First-principles data

At the r2SCAN+rVV10 level, La3BiAs (#62) shows a shortest La–As distance of 2.89 Å and a shortest La–Bi distance of 3.40 Å.

At the r²SCAN level, La3Y2Au3 (#71) shows an E_form of -0.64 eV atom⁻¹.

According to r2SCAN+U, LaMn3Ga4O12 (#204) has a K/μ of 1.94, a longitudinal speed of sound of 7.53 km s⁻¹, a shear wave velocity of 4.16 km s⁻¹, a Debye-averaged speed of sound of 4.64 km s⁻¹, a θ_Debye of 637 K and a minimum lattice thermal conductivity of 1.9 W/m-K.

At the r2SCAN+rVV10 level, CsLiPbS2 (C2/m) shows a convex hull distance ΔE_hull of 9 meV/atom, a cohesive energy E_c of 3.45 eV atom⁻¹, a calculated density of 4.50 g/cc and a formation energy per atom including spin-orbit coupling of -1.091 eV atom⁻¹.